Simulation summary

ZnFr₂F₅ in #123 / HSE06 (remark: doubtful: the average over energy may be far from the value at the Fermi level itself, and can even change the other way) / mean density of states in a window of roughly ±0.2 eV centred on E_F 0.699 states/eV per atom
AgRu₅MoW in #38 / rMS-RPBEl / mean density of states in a window of roughly ±0.2 eV centred on E_F 0.735 states/eV per atom